DFT results

## ZrW3Si4 [No. 25], uniaxial strain ε = +0.5% along [010]
PBEsol results
atomic volume: 15.3 Å³/atom

## Co2PtSi6 [I4/mmm]
SevenNet-0 (machine-learned potential) results
remark: without LO-TO splitting
highest-frequency Γ mode without LO–TO splitting: 386 cm-1

## In5AlP6 [P-4m2]
vdW-DF results
remark: doubtful: the result may owe much to the strain of another method's geometry
calculated energy gap: 1.14 eV

## WMo2N3 [P63/mmc], at 5 GPa
LAK results
calculated energy gap: 0.00 eV